Simulation summary

Compound  Space group  Case  Functional  Remark  Surface energy [J/m²]
Ba2Sr2Zn  I4/mmm  (101) surface, 12.1 Å film  r2SCAN+SOC  doubtful: it includes the strain energy of another functional's geometry  0.5
Hf₂CrN₃ (001) surface  Immm  d_slab = 9.2 Å  HSEsol  doubtful: it includes the strain energy of another functional's geometry  3.1